Simulation summary

When Pd on Zn's site in MgZn7Se8 in F-43m (an ordered alloy, on the 4b site with 4 Se neighbours at a mean 2.47 Å) is calculated with r2SCAN with HSE06 band edges, the no-phonon line energy for hole trapping by the defect in charge state -1 is 1.47 eV, the lattice reorganization energy λ (h⁺ capture, initial q = -1) is 0.20 eV, the average vibrational quantum for hole capture by a center of charge -1 is 22 meV, the lower-bound estimate of the Huang–Rhys parameter S for hole trapping in charge state -1 is 9.0, the classical activation energy for non-radiative capture of a hole by the defect with charge -1 is 1.99 eV and the emission linewidth at room temperature for hole capture by the -1 charge state is 0.25 eV.

We ran HSE06 on a Pt-on-Al substitution (PtAl) in InAlP2 in P-4m2 and found that its zero-phonon line (ZPL) for electron capture at q = 0 is 1.38 eV, its lattice reorganization energy λ (e⁻ capture, initial q = 0) is 0.21 eV, its average phonon energy ⟨ħω⟩ for electron trapping at a defect of charge 0 is 32 meV, its lower-bound estimate of the Huang–Rhys parameter S for electron trapping in charge state 0 is 6.5, its classical energy barrier to non-radiative electron capture by the defect in charge state 0 is 1.60 eV and its luminescence peak if a centre of charge 0 captures an electron radiatively is 1.16 eV.

We ran HSE06 on an Ir-on-Sc substitution (IrSc) in ScAl7N8 in Cm (alloy with an ordered atomic arrangement) and found that its zero-phonon line (ZPL) for electron capture at q = +1 is 2.74 eV, its lattice reorganization energy λ (e⁻ capture, initial q = +1) is 0.75 eV, its average phonon energy ⟨ħω⟩ for electron trapping at a defect of charge +1 is 91 meV, its lower-bound estimate of the Huang–Rhys parameter S for electron trapping in charge state +1 is 8.2, its classical energy barrier to non-radiative electron capture by the defect in charge state +1 is 1.33 eV and its luminescence peak if a centre of charge +1 captures an electron radiatively is 1.99 eV.

When Co at an interstitial site (Co_i) in sphalerite (zinc sulphide) is calculated with r2SCAN with HSE06 band edges (remark: a lower state may be missing), the zero-phonon line (ZPL) for electron capture at q = +2 is 2.55 eV, the lattice reorganization energy λ (e⁻ capture, initial q = +2) is 0.49 eV and the PL FWHM (300 K, electron capture, initial charge +2) is 0.39 eV.

We ran r2SCAN with HSE06 band edges + a polaron self-interaction correction on Sr on Zr's site in HfZrO4 in P-1 (an ordered alloy) (remark: a charge may not be stable) and found that its zero-phonon line (ZPL) for electron capture at q = -1 is 4.03 eV, its lattice reorganization energy λ (e⁻ capture, initial q = -1) is 1.34 eV, its average phonon energy ⟨ħω⟩ for electron trapping at a defect of charge -1 is 65 meV, its lower-bound estimate of the Huang–Rhys parameter S for electron trapping in charge state -1 is 20.7, its classical energy barrier to non-radiative electron capture by the defect in charge state -1 is 1.34 eV and its PL FWHM (300 K, electron capture, initial charge -1) is 0.75 eV.